DFT results

When a thin (11-20)-oriented layer of InAl$_2$NAs$_2$ (thickness ≈ 8 Å, indices referred to the ordered cell) is calculated with TASK, the valence band maximum below the vacuum level is 5.58 eV.
We ran vdW-DF-cx on the monoclinic Hf$_3$PTe$_3$ (010) surface (P2$_1$/m) (slab thickness = 9.6 Å) and found that its density of electronic states g(E) within roughly 0.2 eV on either side of the Fermi level is 0.447 states/eV per atom.
When orthorhombic Co$_{10}$NiPtAl$_4$ (Imm2) is calculated with r2SCAN, the net spin moment is 0.95 Bohr magnetons per atom.
We ran MACE-MPA-0 (machine-learned potential) on the Ni$_{Al}^{×}$ defect (next to 6 Al, 4 Mo and 2 Ni) in orthorhombic TiMoNi$_2$Al$_4$ (Pmm2) (32-atom simulation cell, with respect to the elemental phases) and found that its formation energy E$_f$ is 0.49 eV.